{"formula": "exchange reaction Nb(CH3O)5(g) + Zn(C2H5)2(g) → Nb(C2H5)(CH3O)4(g) + Zn(C2H5)(CH3O)(g)", "xc": "ωB97X-D3(BJ)", "Nb-C bond length in the first product (bond formed by the reaction) [Å]": 2.18, "Mayer bond index for the Nb-C bond formed in the first product": 1.01, "first product's Hirshfeld charge on niobium [e]": 0.93, "r(Zn–O) for the bond formed in the second product [Å]": 1.78, "BO_Mayer(Zn–O) of the new bond in product 2": 0.90, "Hirshfeld charge of the zinc atom in the second product [e]": 0.55}
{"formula": "fluorinated bixbyite Y2O3(111), with 3.1 F per nm²", "case": "reaction Y(HCOO)* + F* + HCOOH(g) → Y(HCOO)2* + HF(g) at a top Y atom (originally bonded to 3 O and 3 F), 1.94 nm² cell", "xc": "rev-vdW-DF2//r2SCAN+rVV10", "remark": "not checked against measurements; a state may be metastable", "reaction energy of the ligand's uptake [eV]": 0.21}
{"formula": "amorphous In-Ga-Zn-O (In:Ga:Zn = 1:3:2)", "case": "O atom (bonded to 2 Ga and 1 Zn; 2.76 Å from the defect) (the higher in coupling of 2 such) at an O vacancy (charge 0; the missing O was bonded to 1 In and 2 Ga; nearest metals Ga at 1.6 Å, Ga at 1.8 Å, In at 2.5 Å, Ga at 3.0 Å and Zn at 3.2 Å)", "xc": "HSE06 on r2SCAN geometries", "remark": "such values missed their lab check; a learned potential made the glass", "nuclear quadrupole coupling constant C_Q of ¹⁷O [MHz]": 5.78}
{"formula": "hexagonal La2O3", "case": "complex of yttrium on the lanthanum site and yttrium on the lanthanum site, charge +1, spin 1/2, about Cs symmetry, nucleus: O with 2 Y at 2.28 Å, 1 O at 2.36 Å and 2 La at 2.50 to 2.74 Å, 2.36 Å from the atom with the most spin", "xc": "PBEsol on HSE06 geometries", "isotropic hyperfine parameter a for ¹⁷O [MHz]": -36.3, "uniaxial hyperfine constant b of the oxygen-17 nucleus (A∥ = a + 2b) [MHz]": -56.1, "eQV_zz/h at the ¹⁷O nucleus [MHz]": -6.36, "spin density integrated over the atom's Voronoi cell [electrons]": 0.376}